{"formula": "KCdCl3", "sg": "#62", "case": "at a temperature of 300 K", "xc": "r2SCAN+rVV10", "frequency below which heat is carried in 100 nm grains (50%) [cm-1]": 41, "frequency below which heat is carried in 100 nm grains (90%) [cm-1]": 114}